DFT results

crystal	symmetry	system	theory	remark	result
ordered CuS₀.₅Te₀.₅	P4mm	nanosheet, 4 layers	optB86b-vdW	doubtful	work function φ 5.04 eV
ordered Mg₀.₅Cd₀.₂₅Zn₀.₂₅O	P3m1	-	LDA	-	average electron effective mass 0.24 m0